DFT results

compound  case  functional  remark  TS bond length of the new H-Cl bond [Å]  saddle-point distance R(O···H) of the bond broken in the reaction [Å]  saddle-point distance R(Ga···Cl) of the bond broken in the reaction [Å]  lower bound on the imaginary frequency of the transition state [1/cm]
amorphous SiO2 with 4.1 OH per nm²  reaction O-H* + O-GaCl2* → (O)2GaCl* + HCl (later ligand exchange; following O-H* + GaCl3 → O-GaCl2* + HCl; the grafted Ga is bonded to one O and one OH of the surface), 1.45 nm² cell  r²SCAN+rVV10  one patch of a glass that a learned potential made  1.30  2.30  2.42  450